Simulation summary

Task: estimate the HSE06 result for the (11-20) facet of Al₂Ta₃ZrC₂ (space group P3m1) (6.2 Å film) (remark: doubtful: it includes the strain energy of another functional's geometry).
Answer: surface energy γ 2.8 J m⁻²

Q: What does LDA give for the (11-20) facet of Sn₄AuNi₂ (space group R-3m) (10.5 Å film) (remark: doubtful: it includes the strain energy of another functional's geometry)?
A: The surface energy γ is 1.1 J m⁻².

Q: What does r²SCAN+rVV10 give for the (110) surface of AgMnBr3 (space group C2/m) (11.5 Å film) (remark: doubtful: it includes the strain energy of another functional's geometry)?
A: The surface energy γ is 0.3 J m⁻².

Q: What does SevenNet-0 (machine-learned potential) give for the (110) facet of GaRhFeRu (space group F-43m) (8.4 Å film)?
A: The surface energy γ is 1.7 J m⁻².

Task: estimate the GGA-PBEsol result for the (001) facet of VTi₂Si₆ (space group C222) (6.5 Å film).
Answer: surface energy γ 2.1 J m⁻²

Q: What does r²SCAN give for the (11-20) facet of HgP₂ (space group P6₃/mmc) (9.9 Å film) (remark: doubtful: it includes the strain energy of another functional's geometry)?
A: The surface energy γ is 0.5 J m⁻².

Task: estimate the MACE-MPA-0 (machine-learned potential) result for the (001) facet of MnMo₂V₆ (space group C2/m) (12.6 Å film).
Answer: surface energy γ 3.2 J m⁻²

Task: estimate the HSE06 result for the (010) facet of InAuPd₄ (space group C2/m) (5.9 Å film) (remark: doubtful: it includes the strain energy of another functional's geometry).
Answer: surface energy γ 1.4 J m⁻²

Q: What does LAK give for the (110) surface of Sr2PtH6 (space group Cmce) (10.3 Å film) (remark: doubtful: it includes the strain energy of another functional's geometry)?
A: The surface energy γ is 0.6 J m⁻².

Task: estimate the HISS result for the (001) facet of MoRh₂O₆ (space group P4₂/mnm) (18.0 Å film) (remark: doubtful: it includes the strain energy of another functional's geometry).
Answer: surface energy γ 1.7 J m⁻²

Q: What does HSE06 give for the (11-20) facet of Ga₃CuSc₂ (space group P3m1) (4.2 Å film) (remark: doubtful: it includes the strain energy of another functional's geometry)?
A: The surface energy γ is 1.5 J m⁻².

Q: What does r²SCAN give for the (001) surface of VNiGe (space group Pnma) (7.0 Å film)?
A: The surface energy γ is 2.2 J m⁻².

Task: estimate the LDA result for the (010) facet of ZnRhCa (space group Pnma) (4.4 Å film) (remark: doubtful: it includes the strain energy of another functional's geometry).
Answer: surface energy γ 1.3 J m⁻²

Q: What does MEAM (force field) give for the (110) facet of PtTi (space group P4/mmm) (9.8 Å film)?
A: The surface energy γ is 2.9 J m⁻².

Task: estimate the r²SCAN result for the (010) facet of NiCdF₄ (space group Cmmm) (10.4 Å film).
Answer: surface energy γ 0.6 J m⁻²

Q: What does HSE06 give for the (100) facet of Al₂TeSe₄ (space group I4/m) (11.2 Å film)?
A: The surface energy γ is 0.2 J m⁻².

Task: estimate the GAM result for the (001) surface of HfTa5W6 (space group Immm) (20.5 Å film) (remark: doubtful: it includes the strain energy of another functional's geometry).
Answer: surface energy γ 3.6 J m⁻²

Q: What does LDA give for the (100) facet of monoclinic sodium nickel oxide (7.5 Å film) (remark: doubtful: it includes the strain energy of another functional's geometry)?
A: The surface energy γ is 1.3 J m⁻².

Task: estimate the PET-OMat-S (machine-learned potential) result for the (10-10) surface of MnSn (space group P6/mmm) (16.9 Å film).
Answer: surface energy γ 1.0 J m⁻²

Q: What does rev-vdW-DF2 give for the (010) facet of Zn₂Pb₃S₅ (space group C2/m) (4.1 Å film) (remark: doubtful: it includes the strain energy of another functional's geometry)?
A: The surface energy γ is 0.3 J m⁻².

Task: estimate the HSE06 result for the (010) facet of Mo₃Nb₂Ti (space group Amm2) (4.6 Å film) (remark: doubtful: it includes the strain energy of another functional's geometry).
Answer: surface energy γ 2.6 J m⁻²

Task: estimate the r²SCAN+rVV10 result for the (001) facet of Al₂GaCa (space group Pnma) (16.9 Å film) (remark: doubtful: it includes the strain energy of another functional's geometry).
Answer: surface energy γ 1.1 J m⁻²

Q: What does PET-OMAD-S (machine-learned potential) give for the (11-20) facet of Ti₄SiC₂S (space group P-6m2) (7.7 Å film)?
A: The surface energy γ is 2.5 J m⁻².

Task: estimate the PET-OMat-S (machine-learned potential) result for the (11-20) facet of chromium aluminum carbide (space group R-3m) (4.2 Å film).
Answer: surface energy γ 2.6 J m⁻²

Q: What does GGA-PBEsol give for the (100) surface of Pd5Ag4 (space group I4/mmm) (8.4 Å film)?
A: The surface energy γ is 1.7 J m⁻².

Q: What does GGA-PBEsol give for the (110) surface of Pt3Ni2Au (space group P4/mmm) (3.9 Å film)?
A: The surface energy γ is 2.2 J m⁻².

Q: What does GGA-PBEsol give for the (100) surface of ZrIn2Al (space group I4/mmm) (10.3 Å film)?
A: The surface energy γ is 1.5 J m⁻².

Task: estimate the r²SCAN result for the (010) facet of MoSc₅N₆ (space group C2/m) (14.0 Å film).
Answer: surface energy γ 2.6 J m⁻²

Task: estimate the EAM (force field) result for the (110) facet of AlAu₂Zr (space group Fm-3m) (7.0 Å film).
Answer: surface energy γ 1.0 J m⁻²

Q: What does HSE06 give for the (100) facet of Zn₂CdSTe₂ (space group I-4m2) (4.2 Å film)?
A: The surface energy γ is 0.2 J m⁻².

Task: estimate the PBEsol+U result for the (11-20) facet of PuCaO₄ (space group R-3m) (5.8 Å film) (remark: doubtful: it includes the strain energy of another functional's geometry).
Answer: surface energy γ 0.8 J m⁻²

Task: estimate the r²SCAN result for the (11-20) facet of Cr₂Ti₂CN₃ (space group R-3m) (7.4 Å film) (remark: doubtful: it includes the strain energy of another functional's geometry).
Answer: surface energy γ 2.9 J m⁻²